Calculations on rutile SnO2 in P42/mnm (at 8 GPa) with GW (G0W0 from PBE) yield a computed lowest direct band-gap energy E_dir of 2.755 eV. As measured, SnO2 (P42/mnm) at ambient pressure has a band gap of 3.62 eV (300 K).